compound & symmetry & system & theory & remark & result \\
\hline
Pb5S3Se2 & C2/m & - & r²SCAN+SOC & doubtful: it includes the strain energy of another functional's geometry & energy of formation -0.56 eV per atom \\
zirconium rhodium antimonide (ZrRh8Sb2) & Immm, orthorhombic & (001) facet, 12.1 Å thick & PBEsol & - & calculated band gap 0.00 eV \\
AlGa4P3As2 & R3m, rhombohedral & (11-20) facet, 7.8 Å thick & optB88-vdW & - & ionization potential 5.48 eV \\
rock salt SnSe & - & Cu at the Sn position (CuSn), site fraction 1/16 & PBEsol & doubtful & substitution energy 0.94 eV \\
intermetallic YNiZn3 & P2_1/m, monoclinic & - & HSE06 & - & density of states within about 0.2 eV of the Fermi level 0.503 states/eV per atom \\
In4Te3S & Fmm2 & - & HSE06 & - & density 5.723 g/cm³; mean distance to the nearest neighbour 2.870 Å; lattice constant a 7.045 Å; lattice constant b 11.97 Å; lattice constant c 12.03 Å; mean distance from Te to its 2 nearest neighbours 2.821 Å \\
Pb2SeTe & Pmn2_1, orthorhombic & (100) facet, 6.8 Å thick & HSE06 & - & mean distance to the nearest neighbour 2.849 Å; distance between the film's outermost nuclei 4.523 Å; shortest distance between two atoms 2.621 Å \\
tantalum copper germanide (TaCuGe) & Pnma, orthorhombic & (001) facet, 14.7 Å thick & HSE12s+SOC & - & work function 4.26 eV \\
hafnium platinum selenide (Hf3PtSe8) & P-3m1, trigonal & neutral Se vacancy (VSe) (site 4 of 4), vs. pure elements, 36 atoms/cell & r2SCAN & doubtful: it includes the strain energy of another functional's geometry & defect formation energy 3.97 eV \\
intermetallic Sc2Co3Al & R-3m, rhombohedral & Cd at the Al position (CdAl), site fraction 1/4 & BLYP & doubtful: it includes the strain energy of another functional's geometry & substitution energy 2.04 eV \\
intermetallic Co2Pt2Cu3 & R3m, rhombohedral & Ni at the Pt position (NiPt) (next to 3 Co, 3 Cu and 6 Pt), Ni doping level: 25% & r2SCAN & - & lattice constant a 2.611 Å; lattice constant c 44.16 Å; mean distance from the doped site to its 12 nearest neighbours 2.544 Å; change in volume per atom -3.065 % \\
gold silver indium antimonide (Au2AgInSb) & P3m1, trigonal & (11-20) facet, 8.6 Å thick & MS-PBEl & - & calculated band gap 0.00 eV \\
D022 Al3V & I4/mmm, tetragonal & - & HSE12s+SOC & doubtful: the average over energy may be far from the value at the Fermi level itself, and can even change the other way & density of states within about 0.4 eV of the Fermi level 0.195 states/eV per atom \\
KPbP & P63mc & neutral K-on-Pb antisite, 24-atom cell & HSE06 & doubtful: a hybrid seldom loses a moment, so this one has probably kept a false state from its start & calculated widest gap near the Fermi level 0.729 eV; calculated gap between filled and empty levels 0.000 eV; net spin moment of the cell 0.000 μB; largest spin moment on one atom 0.000 μB \\
niobium boride (NbB3) & C2/c, monoclinic & - & vdW-DF2 & doubtful: it includes the strain energy of another functional's geometry & energy of formation -0.33 eV per atom \\
intermetallic ZrAuAl2 & Cmcm, orthorhombic & - & PET-OMat-S (machine-learned potential) & - & energy of formation -0.56 eV per atom \\
Ga6NAs4Sb & Cm, monoclinic & neutral H in an interstitial position (H_i), simulation box of 36 atoms & HSE06 & - & density of states within about 0.4 eV of the Fermi level 0.069 states/eV per atom \\
intermetallic Pt3CuAl2 & P4/mmm, tetragonal & Zn at the Cu position (ZnCu), site fraction 1/4 & BEEF-vdW & doubtful: it includes the strain energy of another functional's geometry & substitution energy -0.52 eV \\
CaPd2Sn & - & (001) film, about 11 Å thick (on the ordered crystal's own axes), with Mg for the outermost Ca & PBEsol & - & work function 4.02 eV \\
Sc8P3Te3S & R-3m, rhombohedral & neutral Te-on-Sc antisite (TeSc) (5-fold site), vs. pure elements, 30 atoms/cell & PBEsol & - & defect formation energy -0.58 eV \\
NbMo3 & Fm-3m & (110) surface, 11.2 Å film & PBEsol & - & work function 4.57 eV \\
zinc telluride (ZnTe) & Pmmn, orthorhombic & (010) facet, 13.2 Å thick & HSE06 & - & mean distance to the nearest neighbour 2.635 Å; distance between the film's outermost nuclei 11.15 Å; shortest distance between two atoms 2.602 Å \\
iron iridium silicide (Fe3IrSi4) & R3, rhombohedral & Al at the Si position (AlSi) (next to 6 Fe, 1 Ir and 6 Si), site fraction 1/16 & PBEsol+DMFT & - & largest lasting moment of a d shell in the paramagnet 0.621 μB; largest instantaneous moment of a d shell 1.715 μB \\
zirconium tantalum carbide (Zr2Ta3C5) & R-3m, rhombohedral & - & optB88-vdW & doubtful: it includes the strain energy of another functional's geometry & energy of formation -0.91 eV per atom \\
vanadium molybdenum silicide (VMo4Si3) & - & film with its surfaces parallel to the (101) planes, thickness ≈ 11 Å, indices referred to the ordered cell, W substituted for the outermost Mo & HISS & - & density of states within about 0.2 eV of the Fermi level 0.512 states/eV per atom \\
Ru2CoAl3 & Fmmm & Zn substituting for Al (next to 2 Co and 6 Ru), 1 in 12 & r2SCAN & - & density of states within about 0.4 eV of the Fermi level 0.661 states/eV per atom \\
Zn5S3Te2 & Cm, monoclinic & neutral Te vacancy (VTe) (site 2 of 2), simulation box of 30 atoms & PBEsol & - & calculated widest gap near the Fermi level 0.682 eV; calculated gap between filled and empty levels 0.682 eV \\
Sn3Cu2Zn2SiP8 & C2, monoclinic & - & PET-MAD-S 1.6 (machine-learned potential) & - & shear modulus (Hill average) 33.86 GPa; Young's modulus (Hill average) 88.02 GPa; highest zone-centre vibration of the computed cell 411.8 cm⁻¹; energy of mixing from Zn4Sn3SiP8 and Cu4Sn3SiP8 in the C2 structure 7.987 meV/atom; Poisson's ratio (Hill average) 0.300; longitudinal speed of sound in a polycrystal 5.183 km/s \\
LaNiN & P42/mmc & - & optB88-vdW & doubtful: it includes the strain energy of another functional's geometry & energy of formation -1.02 eV per atom \\
scandium indium sulfide (Sc8InS4) & I4/m, tetragonal & neutral Sc vacancy (VSc) (site 1 of 2), vs. pure elements, 26 atoms/cell & r²SCAN+rVV10 & doubtful: it includes the strain energy of another functional's geometry & defect formation energy 2.06 eV \\
calcium cobalt copper nitride (Ca2CoCuN2) & Pmmm, orthorhombic & neutral Cu-on-Ca antisite (CuCa), simulation box of 24 atoms & PBEsol+DMFT & - & largest lasting moment of a d shell in the paramagnet 1.810 μB; largest instantaneous moment of a d shell 2.056 μB \\
Y2NiZn & P4/mmm & (110) surface, 12.1 Å film & PBEsol & - & surface energy 1.21 J/m² \\